Hg2SSe [P-4m2]
functional: Stillinger-Weber (force field)
Voigt–Reuss–Hill shear modulus: 21.27 GPa
Hill Young's modulus E<sub>H</sub>: 56.99 GPa
elastic modulus C<sub>11</sub>: 90.50 GPa
elastic modulus C<sub>12</sub>: 38.99 GPa
elastic modulus C<sub>13</sub>: 48.67 GPa
elastic modulus C<sub>33</sub>: 80.32 GPa

cubic lead metasilicate [Pm-3m, No. 221]
functional: MACE-MPA-0 (machine-learned potential)
Voigt–Reuss–Hill shear modulus: 69.78 GPa
Hill Young's modulus E<sub>H</sub>: 180.8 GPa
elastic modulus C<sub>11</sub>: 167.8 GPa
elastic modulus C<sub>12</sub>: 137.6 GPa
elastic modulus C<sub>44</sub>: 167.1 GPa
VRH Poisson's ratio: 0.296
expt.: PbSiO3 (amorphous): Young's modulus 44.08 GPa